Simulation summary

Q: What does r2SCAN+rVV10 give for a freestanding (100)-oriented monoclinic Hf₀.₅Zr₀.₅O₂ (P21/c) thin film with a thickness of 6 cation layers (Hf and Zr ordered on alternate planes, bare slab biaxially strained by +1.5%) (remark: not checked against measurements)?
A: The σxx of the identically strained bulk (x ∥ 5.29 Å in-plane lattice vector, tensile > 0) is 6.59 GPa, the normal stress in the film plane at 90° to the 5.29 Å cell edge for bulk material under identical strain (compression negative) is 5.11 GPa, the magnitude of the in-plane shear component of the bulk stress tensor at the same strain (x along the 5.29 Å cell vector) is 0.01 GPa, the surface stress fxx (x along the 5.29 Å cell edge, tensile > 0) is -0.07 N/m, the surface stress ⊥ 5.29 Å cell edge (+ tensile, − compressive) is -0.34 N/m and the surface shear stress magnitude along the 5.29 Å cell vector is 0.00 N/m.